According to r²SCAN+rVV10 with HSE06 band edges, a vanadium-for-Zn substitution in Mg1 Se2 Zn1 (P-4m2) (ordered alloy, chemical potentials referenced to the elemental phases) (remark: not checked against measurements) has a midgap formation energy of 0.50 eV and an equilibrium charge state for a mid-gap Fermi level of 1 e.
According to rev-vdW-DF2 with HSE06 band edges, the As(Se) defect in orthorhombic Sb2Se3 (Wyckoff position 4c, 5-fold coordinated by Sb, mean distance 3.00 Å, elemental reservoirs) (remark: not checked against measurements) has a midgap formation energy of 0.99 eV and an equilibrium charge state for a mid-gap Fermi level of -1 e.